| compound | symmetry | system | method | theoretical bandgap [eV] |
|---|---|---|---|---|
| MnAu3 | - | (100) film, about 8 Å thick, with Ag for the outermost Au | HSE12s | 0.00 |
| Rb2OsO4 | I-42m | (101) surface, 15.2 Å film | sX-LDA | 1.89 |